DFT results

vdW-DF2 run on EtNH2 adsorbed on bare Co(0001), coverage 1.19 per nm², intact (remark: the same calculation in r2SCAN+rVV10 missed its lab check) finished: adsorption energy (negative if bound) = -0.80 eV
RPA@PBEsol//r2SCAN+rVV10 run on SiCl4 on a suspended single layer of WSe2, coverage 0.66 per nm², intact (remark: not checked against measurements) finished: adsorption energy (negative if bound) = -0.33 eV
RPBE-D3//r2SCAN+rVV10 run on N2H4 adsorbed on Si(100)-(2×1), with one OH and one H on each dimer, and every OH on the same side of the row, coverage 0.85 per nm², intact (remark: not checked against measurements) finished: adsorption energy (negative if bound) = -0.76 eV
optB88-vdW//rev-vdW-DF2 run on CH3OH on Al/Ni-terminated NiAl(110) (remark: the same calculation in rev-vdW-DF2 missed its lab check) finished: adsorption energy E_ads (negative = bound) = -0.75 eV, reaction energy to form it from the gases CH4, H2O and H2 = 0.40 eV
rev-vdW-DF2//r2SCAN+rVV10 run on EtNH2 adsorbed on fluorinated monoclinic HfO2(-111), with 18.3 F per nm², coverage 0.76 per nm², intact (remark: not checked against measurements; the surface is metastable, as it has a lower form; a bond of the surface opens) finished: adsorption energy (negative if bound) = -1.48 eV
HSE06-D3//r2SCAN+rVV10 run on Hf(NMe2)4 adsorbed on GaN(0001), with OH on three in four of the top Ga atoms and H2O on the rest, coverage 0.95 per nm², intact (remark: not checked against measurements; the slab has an unscreened polarization field; the surface is metastable, as it has a lower form; at best metastable, as a reacted form is lower in r2SCAN+rVV10) finished: adsorption energy (negative if bound) = -0.83 eV
RPBE-D3//r2SCAN+rVV10 run on EtSH adsorbed on α-cristobalite SiO2(101) with 4.9 single silanols per nm², coverage 0.61 per nm², intact (remark: the same calculation in r2SCAN+rVV10 missed its lab check) finished: adsorption energy (negative if bound) = -0.58 eV
ωB97M-V//r2SCAN+rVV10 run on Ru(EtCp)2 adsorbed on a free monolayer of h-BN, coverage 0.74 per nm², intact (remark: not checked against measurements) finished: adsorption energy (negative if bound) = -0.81 eV